Calculated properties

At the DFT-PBEsol level, rhombohedral ordered Hg₀.₅Zn₀.₅S₀.₅Se₀.₅ (R3m) (-1% equibiaxial strain in (0001)) (remark: without LO-TO splitting) shows an ω_max(Γ) of 296 1/cm.

According to r2SCAN+D3(BJ), WMo3Se7Te (P3m1) (at 4.5 GPa) (remark: without LO-TO splitting) has an ω_max(Γ) of 364 1/cm.